First-principles data

Pnma Bi2S3(100) on F-43m BeSe(100) by r²SCAN+rVV10 with HSE06 band edges => hole barrier from Bi2S3 into BeSe -1.09 eV
tetragonal CdSnAs2(101) on tetragonal CdSnP2(101), fit 3 by HSE06 (remark: not checked against measurements) => hole barrier from CdSnAs2 into CdSnP2 0.44 eV, electron barrier from CdSnP2 into CdSnAs2 -0.58 eV